Crystal  Symmetry  Functional  Result
lanthanum molybdenum oxide La$_{7}$Mo$_{7}$O$_{30}$  P$\bar{1}$  r2SCAN+U  theoretical direct gap E$_{g}$^dir 1.15 eV
Cu$_{2}$MgGeTe$_{4}$  I$\bar{4}$2m  hybrid DFT (HSE06)  theoretical direct gap E$_{g}$^dir 0.95 eV
W$_{15}$Te$_{6}$Se$_{10}$S$_{14}$  Cm  HSE06+D3  theoretical direct gap E$_{g}$^dir 1.59 eV; theoretical E$_{gap}$ with SO coupling 0.89 eV; mass density 9.28 g/cm^3; E$_{hull}$ (compound itself excluded from the hull) 16 meV atom⁻¹
Be2Al3BS8  P-4  hybrid DFT (HSE06)  theoretical direct gap E$_{g}$^dir 3.70 eV
RuAsSe  P$\bar{1}$  hybrid DFT (HSE06)  theoretical direct gap E$_{g}$^dir 1.83 eV
HgZnGeS4  I-4  r2SCAN+rVV10  theoretical direct gap E$_{g}$^dir 1.81 eV
titanium tantalum oxide Ti$_{4}$Ta$_{2}$O$_{13}$  C2/c  r2SCANh  theoretical direct gap E$_{g}$^dir 3.63 eV; mass density 6.66 g/cm^3
platinum hafnium sulfide Pt$_{2}$HfS$_{6}$  C2/m  r2SCAN+rVV10  theoretical direct gap E$_{g}$^dir 1.41 eV
HfZr2GeO8  I-42m  hybrid DFT (HSE06)  theoretical direct gap E$_{g}$^dir 6.08 eV
Mg$_{4}$Te$_{3}$I$_{2}$  I$\bar{4}$m2  hybrid DFT (HSE06)  theoretical direct gap E$_{g}$^dir 3.58 eV
HfW2O8  P213  r2SCANh  theoretical direct gap E$_{g}$^dir 5.36 eV; mass density 5.84 g/cm^3; E$_{hull}$ (compound itself excluded from the hull) 39 meV atom⁻¹
Nb$_{2}$SiTe$_{4}$  P$\bar{1}$  hybrid DFT (HSE06)  theoretical direct gap E$_{g}$^dir 0.63 eV
strontium mercury germanide Sr$_{2}$HgGe  Fm$\bar{3}$m  hybrid DFT (HSE06)  theoretical direct gap E$_{g}$^dir 0.42 eV
Be2Ga2SnO7  Cmc21  hybrid DFT (HSE06)  theoretical direct gap E$_{g}$^dir 4.13 eV; mass density 4.79 g/cm^3; E$_{hull}$ (compound itself excluded from the hull) 96 meV atom⁻¹
Te$_{3}$O$_{8}$  C2  hybrid DFT (HSE06)  theoretical direct gap E$_{g}$^dir 2.69 eV; mass density 5.69 g/cm^3; E$_{hull}$ (compound itself excluded from the hull) 10 meV atom⁻¹
radium bromide RaBr$_{2}$  Fm$\bar{3}$m  hybrid DFT (HSE06)  theoretical direct gap E$_{g}$^dir 5.54 eV